DFT results

[DFT-r2SCAN] Sr2F5 [Ibam]: D_calc = 4.58 g/cm^3, ΔE vs. competing phases = 32 meV atom⁻¹, cohesive energy per atom = 4.75 eV per atom, density of states at the Fermi energy = 0.10 per eV per atom
[DFT-r2SCAN] Ti9O2N4 [P-3c1]: D_calc = 5.17 g/cm^3, ΔE vs. competing phases = 42 meV atom⁻¹, cohesive energy per atom = 6.31 eV per atom, density of states at the Fermi energy = 0.42 per eV per atom
[DFT-r2SCAN] DyAgIn2 [I4/mmm]: D_calc = 9.11 g/cm^3, ΔE vs. competing phases = 4 meV atom⁻¹, density of states at the Fermi energy = 0.30 per eV per atom
[DFT-r2SCAN] Bi3SbO7 [Cmcm]: D_calc = 8.86 g/cm^3, ΔE vs. competing phases = 40 meV atom⁻¹, cohesive energy per atom = 4.05 eV per atom